Q: What does r2SCAN ΔSCF give for an O atom (neighbours Ga at 1.89 Å (which has 4 O), Zn at 1.98 Å (4 O), Zn at 2.07 Å (4 O), In at 2.24 Å (5 O); 3.23 Å from the defect) at an O vacancy (charge +2; the missing O was bonded to 1 In, 1 Ga and 1 Zn; nearest metals Zn at 2.0 Å, Ga at 2.3 Å, In at 2.5 Å, Ga at 3.1 Å and Ga at 3.3 Å) in amorphous InGaZnO4 (remark: not checked against measurements; a learned potential made the glass; without the cell's charged background, about 0.2 eV higher per unit of positive charge)?
A: The oxygen 1s core-level binding energy minus its mean value in the film without defects is 0.78 eV.